1. α-cristobalite SiO2(101) with 4.9 single silanols per nm², reaction O-AlMe(OiPr)* + OH → O-Al(OiPr)(CH2)* + H2O (hydrogen abstraction by a radical; following O-H* + AlMe2(OiPr) → O-AlMe(OiPr)* + CH4; the grafted Al is bonded to one O and one OH of the surface), 1.63 nm² cell: HSE06-D3(BJ)//r²SCAN+rVV10 theoretical thin-slab band gap with surface states for the starting surface 6.21 eV, position of the slab's highest filled level on the vacuum scale prior to the reaction step -7.51 eV, E$_{LUMO}$ of the slab vs. vacuum (before the step) -1.30 eV, theoretical E$_{gap}$ (thin slab, incl. surface states, after reaction, any gas product removed) 3.83 eV, post-reaction HOMO level of the slab relative to E$_{vac}$ (any gaseous by-product removed) -6.50 eV, vacuum-referenced LUMO level of the slab after the step and desorption of any gaseous product -2.67 eV
2. O vacancy with added NH near the interface of amorphous HfO$_2$ on amorphous SiO$_2$, 0.3 Å into the amorphous HfO2 from interface 1: r²SCAN (remark: one site in one model; not checked against measurements) BE relative to a free NH radical (positive = bound), charge state +1 initial and final 4.90 eV, BE relative to a free NH radical (positive = bound), charge state 0 initial and final 6.26 eV
3. luzonite-type Ga$_3$AlAs$_4$, substitutional antimony impurity at the gallium site, an ordered alloy: r²SCAN N$_{unpaired}$ (q = +2) 0.0, N$_{unpaired}$ (q = +1) 1, N$_{unpaired}$ (q = 0) 0.0, Sb site-projected magnetic moment inside the PAW augmentation sphere, defect charge +1 0.08 μB
4. bimolecular gas-phase exchange Hf(CH$_3$)$_2$I$_2$ + Al(CH$_3$)$_3$ → Hf(CH$_3$)$_3$I + Al(CH$_3$)$_2$I: collision-limit rate theory on CCSD(T)//ωB97X-D3(BJ) (remark: not checked against measurements; no saddle was found, and the real rate may be far lower) log10 of the upper-bound bimolecular rate constant in cm³/(molecule·s) at 100 °C (high-pressure limit) -13.4, log10 of the upper-bound bimolecular rate constant in cm³/(molecule·s) at 200 °C (high-pressure limit) -12.4, log10 of the upper-bound bimolecular rate constant in cm³/(molecule·s) at 300 °C (high-pressure limit) -11.7, log10 of the upper-bound bimolecular rate constant in cm³/(molecule·s) at 400 °C (high-pressure limit) -11.2
5. hydroxylated (0001) surface of α-Al$_2$O$_3$ at a bridging OH coverage of 15.3 nm⁻², band of the O-H stretch of OH bonded to two Al (mixed with the O-H stretch of weakly hydrogen-bonded OH bonded to two Al; one mode per cell) at the reacting site before the step O-H* + (O)2MoF4* → (O)3MoF3* + HF (earlier: MoF6 binds at O-H and loses F as HF, then the grafted group loses F as HF to another O-H), 1.4 nm² cell: GGA-PBEsol (remark: such values missed their lab check in r2SCAN+rVV10) ν̃_harm 3677 cm⁻¹
6. clean (111) face of Y$_2$O$_3$ in the bixbyite structure, etch step CH3F(g) → CH3 (on 1 O) + F (on 3 Y) (CH3F breaking its C-F bond), 1.94 nm² cell: r²SCAN+rVV10 zero-point energy correction to the barrier relative to the adsorbed reactant -0.09 eV, zero-point correction to the barrier measured from the separated reactants -0.05 eV, ΔZPE_ads (before reaction) 0.03 eV, zero-point energy correction to the reaction energy relative to the separated reactants 0.01 eV
7. adsorbate-free (100) surface of Si$_{0.5}$Ge$_{0.5}$ with p(2×2)-ordered tilted dimers, surface Si atom (bonded to Si and Ge, and to 2 O of the adsorbate; 0.4 Å below the adsorbate-free surface's top heavy atom) beside reacted H2O2 (split into OH (on Ge and Si) and OH (on Si)), coverage 0.82 per nm²: HSE06 ΔSCF on r²SCAN+rVV10 geometries (remark: one random arrangement of the alloy; other products may be lower) Si 2p3/2 core-level binding energy (CLBE, from the surface's pre-adsorption vacuum level, aligned to one measured peak) 106.02 eV, Si 2p3/2 core-level shift with respect to the substrate line 1.80 eV
8. rock salt-type ZnO:Li,In (16.7% Li, 16.7% In, relative to all cations), stress-free, one quasi-random Zn32Li8In8O48 cell: LDA (remark: the same calculation in r2SCAN+rVV10 missed its lab check) energy difference from the wurtzite phase, E − E$_{wurtzite}$ 38.3 meV per formula unit